{"compound": "(100)-oriented MgLu2Ge2 surface", "space_group": "P4/mbm", "system": "10.6 Å film", "method": "BEEF-vdW", "electronic density of states near the Fermi level (within about 0.2 eV) [states/eV per atom]": 0.400}
{"compound": "(11-20)-oriented BaAuO2 surface", "space_group": "P63/mmc", "system": "6.3 Å film", "method": "r2SCAN+D3(BJ)", "remark": "doubtful: a missing or small moment may come from starting with too little spin, or none", "electronic density of states near the Fermi level (within about 0.2 eV) [states/eV per atom]": 1.691}
{"compound": "(110)-oriented TaRuCoGa surface", "space_group": "F-43m", "system": "6.4 Å film", "method": "HISS", "electronic density of states near the Fermi level (within about 0.2 eV) [states/eV per atom]": 0.201, "near-E_F spin polarization [%]": 16.22, "largest atomic spin magnetic moment [μB]": 1.687}
{"compound": "Zr2CrZn", "space_group": "P4/mmm", "system": "(110) surface, 11.5 Å film", "method": "r2SCAN+rVV10", "electronic density of states near the Fermi level (within about 0.2 eV) [states/eV per atom]": 0.755, "near-E_F spin polarization [%]": -46.35, "largest atomic spin magnetic moment [μB]": 3.363}
{"compound": "MoAs2", "space_group": "C2/m", "system": "(110) surface, 6.1 Å film", "method": "TASK", "electronic density of states near the Fermi level (within about 0.2 eV) [states/eV per atom]": 0.640}
{"compound": "CdSn4Te5", "space_group": "I4/m", "system": "(100) surface, 14.8 Å film", "method": "r2SCAN", "electronic density of states near the Fermi level (within about 0.2 eV) [states/eV per atom]": 0.079}
{"compound": "Co2NiAg", "space_group": "I4/mmm", "system": "(100) surface, 7.1 Å film", "method": "HSE06", "electronic density of states near the Fermi level (within about 0.2 eV) [states/eV per atom]": 0.168, "near-E_F spin polarization [%]": 41.47, "largest atomic spin magnetic moment [μB]": 2.239}
{"compound": "Sc6Zr2Ag", "space_group": "P-62m", "system": "(10-10) surface, 21.8 Å film", "method": "HSE06", "electronic density of states near the Fermi level (within about 0.2 eV) [states/eV per atom]": 1.047}